## clean GaN(0001)-(2×2) with Ga adatoms, reaction GaCl3(g) → GaCl2* + Cl* (dissociative adsorption; GaCl2 goes to the Ga adatom and Cl to the Ga rest atom) at an adatom and the nearest rest atom (bare Ga and bare Ga), 1.05 nm² cell
r2SCAN+rVV10 results
length of the new Ga-Ga bond in the product: 3.00 Å
length of the new Cl-Ga bond in the product: 2.32 Å